First-principles data

With PBEsol+DMFT, we obtain for tetragonal Ba2CoPtN (#123) (constrained to the Ca2CoPtN lattice) a maximum dynamically screened moment of a d shell in the paramagnetic state of 1.262 Bohr magnetons, a max. instantaneous d moment of 1.759 Bohr magnetons and a quasiparticle mass renormalisation of 4.123.
Calculations on SrNb2O6 (P-31m) with vdW-DF3-opt1 (remark: doubtful) yield a directional harmonic mean hole mass ⟨1/mh*⟩⁻¹ of 3.479 m_e.
With rev-vdW-DF2, we obtain for orthorhombic TiSe3 (#63) (-2.4% isotropic strain within the (010) plane) a DOS within ~0.2 eV of EF of 0.287 states/eV per atom, a strain energy of 10.69 meV per atom and an average in-plane stress (σxx + σyy)/2 (tensile > 0) of -3.340 GPa.
With r²SCAN+D3(BJ), we obtain for orthorhombic C7H13Cl2N (#19) (under 0.5 GPa) (remark: without LO-TO splitting) a highest optical phonon frequency at Γ of 3144 cm^-1.
With DFT-PBEsol, we obtain for rhombohedral In6WO12 (#148) ([1-100]–[0001] shear strain: +5.4%) an electron effective mass of 0.24 m_e.
With DFT (LDA), we obtain for cubic Ba2SrRhSe6 (#225) a magnetic moment per atom of 0.0 μ_B/atom.
Calculations on triclinic CoPtSe4 (#1) with PET-OMat-S (machine-learned potential) (remark: doubtful: it includes the strain energy of another functional's geometry) yield a formation energy from the elements of -0.3 eV/atom.
Calculations on PdNiIn4 (P4/mmm) with WC (remark: doubtful: it includes the strain energy of another functional's geometry) yield a formation energy from the elements of -0.2 eV/atom.